orthorhombic TaIr5 (Cmmm, no. 65), neutral Ir monovacancy (site 2 of 3), 36 atoms/cell
functional: LDA
density of states within about 0.4 eV of the Fermi level: 0.740 states/eV per atom